Simulation summary

[r2SCAN+D3(BJ)] 1T-SnSe2 (space group P-3m1), +1.5% biaxial strain in the (0001) plane (remark: without LO-TO splitting): top optical phonon = 244 cm-1